| compound | system | theory | remark | transition level above valence band of amorphous La2O3 (+3/+1) [eV] |
|---|---|---|---|---|
| O-deficient site (V_O) with added H close to the a-La2O3/a-SiO2 interface | 3.1 Å into the amorphous La2O3 from interface 1 | r2SCAN | one site in one model; the passivant doesn't stay bonded at the defect; includes a wider rearrangement of the stack; the same calculation in HSE06 missed its lab check | 2.30 |